Computed values

Calculations on a neutral vacant Al site (Va_Al) (site 4 of 8) in Al8PAs5Sb2 (Cm) (calculated in a cell of 32 atoms) with r²SCAN yield an average outward relaxation of the first-neighbor shell around the defect of -0.219 Å and a largest host-atom relaxation distance of 0.645 Å. With PBEsol, we obtain for neutral antisite Sb on the Ca sublattice (Sb_Ca) (9-fold site) in Ca3Cu2Mn2Sb4 (P-3m1) (calculated in a cell of 33 atoms) an average outward relaxation of the first-neighbor shell around the defect of -0.064 Å and a largest host-atom relaxation distance of 0.268 Å. With r²SCAN, we obtain for a neutral vacant In site (Va_In) (site 1 of 7) in In7GaP5As3 (P3m1) (calculated in a cell of 48 atoms) an average outward relaxation of the first-neighbor shell around the defect of -0.261 Å and a largest host-atom relaxation distance of 0.437 Å. Calculations on neutral antisite Nb on the Hf sublattice (Nb_Hf) (site 2 of 2) in Hf2ZrNbN4 (Pmm2) (calculated in a cell of 32 atoms) with r²SCAN yield an average outward relaxation of the first-neighbor shell around the defect of 0.033 Å and a largest host-atom relaxation distance of 0.139 Å. With r²SCAN, we obtain for neutral antisite Zn on the Ni sublattice (Zn_Ni) in NiZnAs (P4/nmm) (calculated in a cell of 24 atoms) an average outward relaxation of the first-neighbor shell around the defect of 0.036 Å and a largest host-atom relaxation distance of 0.103 Å. With r²SCAN, we obtain for a neutral vacant Ir site (Va_Ir) in La2MnIr3 (R-3m) (calculated in a cell of 24 atoms) an average outward relaxation of the first-neighbor shell around the defect of 0.008 Å and a largest host-atom relaxation distance of 0.168 Å. Calculations on a neutral vacant Zn site (Va_Zn) in La5Pd5Zn2 (C2/m) (calculated in a cell of 36 atoms) with r²SCAN yield an average outward relaxation of the first-neighbor shell around the defect of -0.043 Å and a largest host-atom relaxation distance of 0.153 Å. With PBEsol, we obtain for neutral antisite Mn on the Au sublattice (Mn_Au) (site 2 of 3) in MnAu7 (I4/mmm) (calculated in a cell of 32 atoms) an average outward relaxation of the first-neighbor shell around the defect of -0.031 Å and a largest host-atom relaxation distance of 0.067 Å.